{"formula": "TiN(100) [Fm3̄m]/TaB(010) [Cmcm] junction, coincidence cell 2", "xc": "r2SCAN+rVV10", "interfacial work of separation [J m-2]": 2.91, "shortest interfacial contact distance [Å]": 2.22, "contact potential difference [eV]": -1.56}